Calculated properties

Crystal, Space group, Theory, Permittivity at 633 nm (ε1), Permittivity at 633 nm (ε2)
GaCuLa, "Pnma, #62", r²SCAN, -0.05, 21
Ga2PtIrCo2Mn2, "P-4m2, #115", r²SCAN, 11, 14